Simulation summary

| crystal | functional | remark | E_HOMO − E_VBM,bulk [eV] | E_LUL − E_CBM,bulk [eV] |
|---|---|---|---|---|
| Σ = 3 (11-1)/(-1-15) asymmetrical tilt boundary about [1-10] in silicon with the diamond cubic structure | r²SCAN | from thin grains and few k-points, so it can be tenths of an eV off; a lower structure may exist | -0.14 | 0.15 |